First-principles data

monoclinic hafnium dioxide, W–Sr complex (W_Hf–Sr_Hf), charge +1, spin 1/2, about C1 symmetry, nucleus: Hf with 7 O at 2.02 to 2.24 Å, 3.08 Å from the atom with the most spin by HSE (remark: this charge is never the stable one; the isotropic part lacks core polarization) => A_iso(¹⁷⁷Hf) -7.55 MHz, axial part (A∥ − A_iso)/2 of the ¹⁷⁷Hf hyperfine tensor -0.37 MHz